Calculated properties

Within HSE06+D3, BiSeBr (#186) is found to have an a-axis length of 4.136 angstrom, a c-axis length of 13.14 angstrom, a density of 6.275 g/cm3, a mean NN distance of 2.906 angstrom and an average interlayer spacing of 6.570 angstrom. Experimentally, BiSeBr (Pnma) has a density of 6.94 g/cm³ (298 K, X-ray). Within DFT-PBEsol, the VO2 (100) surface (#63) (8.4 Å film) is found to have a net magnetic moment μ of 0.3 μB/atom. Within DFT-HSE06, the CrAl8 (001) surface (#139) (3.9 Å film) is found to have a net magnetic moment μ of 0.5 μB/atom. Within DFT (LDA), MgZrZn2 (#123) (remark: doubtful: it includes the strain energy of another functional's geometry) is found to have a formation energy from the elements of -0.2 eV per atom.